{"compound": "monoclinic HfO2", "system": "Nb–F defect pair (Nb(Hf)–F(i)), charge -2, spin 1, about C1 symmetry, nucleus: O with 2 Hf at 2.00 to 2.01 Å and 1 Nb at 2.09 Å, 2.09 Å from the atom with the most spin", "method": "r²SCAN on HSE06 geometries", "remark": "the sign means little, as η is near 1", "quadrupole coupling eQVzz/h of ¹⁷O [MHz]": 1.76}
{"compound": "monoclinic ZrO2", "system": "Ti–Y defect pair (Ti(Zr)–Y(Zr)), charge 0, spin 1/2, about C1 symmetry, nucleus: O with 3 Zr at 2.05 to 2.17 Å, 2.7 Å from the atom with the most spin", "method": "r²SCAN on HSE06 geometries", "remark": "a lower, rearranged state exists", "quadrupole coupling eQVzz/h of ¹⁷O [MHz]": -0.46, "net spin on the atom (in its Voronoi cell) [electrons]": 0.046}